With DD-PBE0 on HSE06 geometries, we obtain for a defect pair of an aluminum-on-titanium substitution and a magnesium-on-titanium substitution ($\mathrm{Al_{Ti}}$–$\mathrm{Mg_{Ti}}$) in rutile titanium dioxide [P4$_{2}$/mnm, tetragonal] (q = 0, S = 1/2, approximately C1 symmetry) (remark: a lower, rearranged state exists) a total spin-up minus spin-down population of the Al atoms of 0.00 electrons, a total spin-up minus spin-down population of the Mg atoms of 0.01 electrons, a total spin-up minus spin-down population of the O atoms of 1.01 electrons and a total spin-up minus spin-down population of the Ti atoms of -0.02 electrons. Calculations on a defect pair of a fluorine-on-oxygen substitution and a vacant oxygen site ($\mathrm{F_{O}}$–$\mathrm{Va_{O}}$) in theta-alumina (q = 0, S = 1/2, 3-fold and 3-fold coordinated O sites with mean Al–O distances of 1.83 and 1.79 Å, approximate C1 symmetry) with PBEsol on HSE06 geometries yield a total spin-up minus spin-down population of the Al atoms of 0.67 electrons, a total spin-up minus spin-down population of the F atoms of 0.04 electrons and a total spin-up minus spin-down population of the O atoms of 0.29 electrons. With PBEsol on HSE06 geometries, we obtain for a defect pair of an aluminum-on-silicon substitution and a sulfur-on-oxygen substitution ($\mathrm{Al_{Si}}$–$\mathrm{S_{O}}$) in α-quartz silica [P3$_{2}$21, trigonal] (q = +2, S = 1/2, approximately C1 symmetry) a total spin-up minus spin-down population of the Al atoms of 0.00 electrons, a total spin-up minus spin-down population of the O atoms of 0.32 electrons, a total spin-up minus spin-down population of the S atoms of 0.67 electrons and a total spin-up minus spin-down population of the Si atoms of 0.01 electrons. Calculations on Al on Ga's site next to Li on Ga's site in wurtzite GaN [P63mc] (charge 0, spin 1, about C1 symmetry) with PBEsol on HSE06 geometries yield a total spin-up minus spin-down population of the Al atoms of 0.00 electrons, a total spin-up minus spin-down population of the Ga atoms of 0.01 electrons, a total spin-up minus spin-down population of the Li atoms of 0.04 electrons and a total spin-up minus spin-down population of the N atoms of 1.96 electrons. Calculations on a defect pair of an aluminum-on-hafnium substitution and an aluminum-on-hafnium substitution ($\mathrm{Al_{Hf}}$–$\mathrm{Al_{Hf}}$) in hafnium oxide [Pca2$_{1}$, orthorhombic] (q = -1, S = 1/2, approximately C1 symmetry) with PBEsol on HSE06 geometries (remark: this charge is never the stable one; the electron may be partly the host's own) yield a total spin-up minus spin-down population of the Al atoms of -0.01 electrons, a total spin-up minus spin-down population of the Hf atoms of 0.00 electrons and a total spin-up minus spin-down population of the O atoms of 1.01 electrons. With PBEsol on HSE06 geometries, we obtain for a defect pair of a silicon-on-aluminum substitution and interstitial nitrogen ($\mathrm{Si_{Al}}$–$\mathrm{N_{i}}$) in w-aluminum nitride (q = -1, S = 1/2, approximately C1 symmetry) (remark: this charge is never the stable one) a total spin-up minus spin-down population of the Al atoms of 0.32 electrons, a total spin-up minus spin-down population of the N atoms of 0.40 electrons and a total spin-up minus spin-down population of the Si atoms of 0.28 electrons. Calculations on Al on Zr's site next to Ta on Hf's site in HfZrO4 [Pc] (polar orthorhombic phase, Hf and Zr in alternate (001) planes, charge -1, spin 1/2, about C1 symmetry) with r²SCAN on HSE06 geometries yield a total spin-up minus spin-down population of the Al atoms of 0.00 electrons, a total spin-up minus spin-down population of the Hf atoms of 0.05 electrons, a total spin-up minus spin-down population of the O atoms of 0.23 electrons, a total spin-up minus spin-down population of the Ta atoms of 0.64 electrons and a total spin-up minus spin-down population of the Zr atoms of 0.07 electrons. With hybrid DFT (HSE06), we obtain for a defect pair of an aluminum-on-silicon substitution and a boron-on-silicon substitution ($\mathrm{Al_{Si}}$–$\mathrm{B_{Si}}$) in disilicon dinitride oxide [Cmc2$_{1}$, orthorhombic] (0 charge state, S = 1, near-C1 symmetry) a total spin-up minus spin-down population of the Al atoms of 0.00 electrons, a total spin-up minus spin-down population of the B atoms of -0.02 electrons, a total spin-up minus spin-down population of the N atoms of 1.87 electrons, a total spin-up minus spin-down population of the O atoms of 0.15 electrons and a total spin-up minus spin-down population of the Si atoms of 0.00 electrons.